Simulation summary

| compound | symmetry | system | functional | remark | net spin moment of the cell [μB] | largest spin moment on one atom [μB] |
|---|---|---|---|---|---|---|
| Fe1 H1 O2 | P1, #1 | neutral O vacancy (site 3 of 4), supercell of 32 atoms | optB88-vdW | - | 0.000 | 3.645 |
| La2CrGa6 | Fm-3m | neutral La vacancy, 36-atom cell | DFT-PBEsol | not the ground state; doubtful | 3.363 | 1.138 |